Simulation summary

| Crystal | Space group | Case | Theory | Remark | Result |
|---|---|---|---|---|---|
| Mg2MnPN4 | Fmm2, no. 42 | - | r²SCAN-L | - | maximum atom-resolved spin moment 3.462 Bohr magnetons |
| TiMn2Cd | P4/mmm, no. 123 | - | MACE-MPA-0 (machine-learned potential) | - | heat of formation 0.1 eV/atom |
| TiRhCo2 | P4/mmm | - | PBEsol+DMFT | - | calculated E_gap 0.0 eV |
| TaTi2 | Fd-3m, no. 227 | - | optB88-vdW | - | net magnetization 0.5 μB/atom |
| zirconium trisulfide (ZrS3) | P21/m, no. 11 | [001] axis strained uniaxially by -1.5% | rev-vdW-DF2 | - | volume 20 A^3/atom |
| BaHfAsPO8 | Cm, no. 8 | +2.4% (100) biaxial strain | DFT-HSE06 | - | volume 16 A^3/atom |
| CrFe5Ni | R3m, no. 160 | - | DFT-PBEsol | - | heat of formation 0.1 eV/atom |
| RhFe | I41/amd, no. 141 | - | DFT-r2SCAN | - | heat of formation -0.1 eV/atom |
| ordered InAs0.4P0.4Sb0.2 | P1, no. 1 | P1 site ordering, fraction of unlike pairs = 56% | DFT-PBEsol | - | relative energy vs. the P1 ordering with 67% heteroatomic pairs 1.241 meV per atom |
| ordered W0.5Mo0.5O3 | - | atomically thin sheet, -0.8% in-plane biaxial strain | DFT-HSE06 | doubtful | ionization potential (IP) 9.2 eV |
| YZrPt6 | P4/mmm, no. 123 | - | MGGAC | - | density of states N(E) averaged over approximately E_F ± 0.2 eV 0.390 states/eV per atom |
| BaSrCa4P2As2 | I4mm | - | PBEsol+D3(BJ) | - | calculated minimum vertical band gap 1.922 eV |